amorphous oxide of In and Zn in the atomic ratio 1:2, O atom (bonded to 3 Zn at 1.86 to 1.90 Å), defect-free, quenched sample 6 by r2SCAN with semicore states (remark: such values missed their lab check; a learned potential made the glass; the sign means little, as η is near 1) => C_Q(¹⁷O) -2.96 MHz